Simulation summary

[mBJ] Zn₃STe₂ [C222], +2.4% biaxial strain in the (001) plane: theoretical min. direct gap = 2.245 eV
[revPBE] ordered Hf₀.₂₅Zr₀.₇₅O₂ [Pmm2], +2.4% uniaxial strain along [001]: theoretical min. direct gap = 4.367 eV
[PBE0@PBE] MoSeTe [R3m], +4.5% shear strain between [1-100] and [0001]: theoretical min. direct gap = 2.564 eV
[HSE06@PBE] GeSi₂N₄ [Cc], -3% biaxial strain in the (001) plane: theoretical min. direct gap = 5.043 eV
[AM05] cubic SrZrO3 [Pm-3m]: theoretical min. direct gap = 3.567 eV
[GW (G₀W₀@PBE)] SnSrNa₂O₄ [P-6m2], +1.6% uniaxial strain along [0001], other dimensions held: theoretical min. direct gap = 2.690 eV
[vdW-DF2] ZnBaCO₃F₂ [P6₃/m], +3% biaxial strain in the (10-10) plane, other dimensions held: theoretical min. direct gap = 5.161 eV
[HSE06@PBE] PbSiN₂ [P3m1], -0.5% biaxial strain in the (0001) plane: theoretical min. direct gap = 1.864 eV
[GGA-PBE] YAgO2 [P63/mmc], +2.4% biaxial strain in the (0001) plane: theoretical min. direct gap = 2.704 eV
[GGA-PBE] ZnGaScO₄ [R3m]: theoretical min. direct gap = 2.560 eV
[HSE06@PBE] ordered WS₁.₇₅Se₀.₂₅ [Pm], -2.4% biaxial strain in the (001) plane, other dimensions held: theoretical min. direct gap = 1.660 eV
[HSE06] InS, 2D sheet, -0.8% uniaxial strain in its plane, at right angles to a shortest lattice vector: theoretical min. direct gap = 2.720 eV
[PBE0@PBE] B₂Nb₂SO₇ [Cm], -2% biaxial strain in the (010) plane: theoretical min. direct gap = 3.202 eV
[HSE06@PBE] GaAl₂BAs₄ [P-42m], +2.4% biaxial strain in the (001) plane: theoretical min. direct gap = 1.254 eV
[GGA-PBE] AlAgSeTe [Cc], -3.6% biaxial strain in the (001) plane, other dimensions held: theoretical min. direct gap = 1.254 eV
[HSE06@PBE] Au₄LaKO₈ [I-4]: theoretical min. direct gap = 3.281 eV